compound  symmetry  system  theory  remark  γ<sub>surf</sub> [J m-2]
BeHgZn₂S₄  R3m  (11-20)-oriented surface, 5.6 Å film  vdW-DF2  doubtful: it includes the strain energy of another functional's geometry  0.32